First-principles data

1. interstitial O at the (211) twin boundary in C11b WSi₂, most stable site, one solute atom per 0.85 nm²: r2SCAN meta-GGA net atomic charge of the O solute (Bader) -1.53 e